With Meep, on r2SCAN, we obtain for Sr2Zn5Si3 in P4mm a wire-grid PER at 365 nm of 35.2 dB and a wire grid polarizer transmission (365 nm) of 66 %.